First-principles data

| formula | symmetry | functional | ΔEf [eV/atom] |
|---|---|---|---|
| B2 Co1 Ni1 | Amm2, No. 38 | r²SCAN | -0.3 |
| Au4 La1 Mg1 Sn2 | R3̄m, No. 166 | r²SCAN | -0.6 |